Computed values

Within PBE+D3(BJ)-ATM, SnZrO₃ [R3m] (-0.5% biaxial strain in the (0001) plane) is found to have a total energy per atom referenced to zero strain of 0.603 meV/atom and an average in-plane normal stress (+ tensile, − compressive) of -1.323 GPa.
A sheet of HfSSe (+1% biaxial strain in its plane) was studied in r2SCAN (remark: doubtful), where its VBM depth below vacuum equals 6.23 eV.